Computed values

Mg3Al2Si3O12 (Ia-3d) by r²SCAN => bulk modulus 175 GPa [experimental value: bulk modulus 171 GPa (pyrope, static compression XRD)]